Simulation summary

1. ScGaAl₂N₄ (space group R3m, no. 160), +1.5% biaxial strain parallel to (0001): r2SCAN meta-GGA volume 11.9 Å3/atom
2. Ti₂PtCuAl₂ (space group P-6m2, no. 187): GGA-PBEsol volume 14.7 Å3/atom
3. Sr2MnSnO6 (space group I4/m), on the lattice of Sr2TiSnO6: HSE06 hybrid DFT total magnetic moment per atom 0.30 μB per atom
4. NiO2F2 (space group P-1): rVV10 bulk elastic modulus 36 GPa
5. Bi₂O₂Te (space group I4/mmm, no. 139), +1.6% biaxial strain parallel to (001): DFT-LDA DOS near EF (about ±0.2 eV) 0.069 states/eV per atom
6. MgCu₂Ga (space group Fm-3m, no. 225): DFT-LDA volume 13.1 Å3/atom
7. Al3BNP3 (space group Cm), at 4 GPa: HSE06 hybrid DFT theoretical minimum direct band gap 0.944 eV
8. YTeBr (space group Pmmn): rVV10 direction-averaged hole mass mh (harmonic mean) 0.473 m_0, isotropic shear modulus μ (Hill approximation) 9.57 GPa, aggregate Young's modulus Y (VRH) 25.52 GPa, Hill-averaged Poisson ratio 0.333
9. VRhZn (space group P4/nmm), -1% biaxial strain in the (001) plane: GGA-PBEsol (remark: without LO-TO splitting) highest Γ-point phonon frequency 343 cm⁻¹
10. Ta2VNi (space group P4/mmm): r2SCAN meta-GGA lowest q = 0 optical phonon frequency ν_opt (minus sign if imaginary) 100.9 cm⁻¹
11. K₂HgSnSe₄ (space group I-42m, no. 121), -3% biaxial strain parallel to (001): r²SCANh theoretical bandgap energy 2.41 eV [measured: unstrained K2HgSnSe4 (tetragonal): band gap 2.01 eV]
12. CoPtCu (space group P4/nmm): MACE-MPA-0 (machine-learned potential) formation energy per atom -0.09 eV per atom